evGW0 from r²SCAN run on MgSO4 (space group P3121) finished: least direct gap by evGW0 = 10.15 eV
evGW0 from r²SCAN run on CaS2O3·6H2O (space group P-1) finished: least direct gap by evGW0 = 7.80 eV
evGW0 from PBE run on GeAs4Te7 (space group P-3m1) finished: least direct gap by evGW0 = 0.47 eV
evGW0 from PBE run on ZrSeS2 (space group P21/m) finished: least direct gap by evGW0 = 1.79 eV
evGW0 from PBE run on intermetallic LiZrPdTl (space group F-43m) finished: least direct gap by evGW0 = 1.51 eV
evGW0 from r²SCAN run on CsRbH2 (space group R-3m) finished: least direct gap by evGW0 = 5.33 eV
evGW0 from PBE run on BaCaIrH5 (space group P4/nmm) finished: least direct gap by evGW0 = 1.07 eV
evGW0 from r²SCAN run on monazite-type CaSO4 (space group P21/c) finished: least direct gap by evGW0 = 10.17 eV